DFT results

At the MACE-MPA-0 (machine-learned potential) level, InGa$_2$Al$_3$Sb$_6$ [P3m1] (under 4 GPa pressure) (remark: without LO-TO splitting) shows a highest Γ-point phonon frequency of 318 cm⁻¹.
According to HSE06 hybrid DFT, KLiSnS$_2$ [C2/m] (under 2 GPa pressure) has a calculated band-gap energy of 2.51 eV.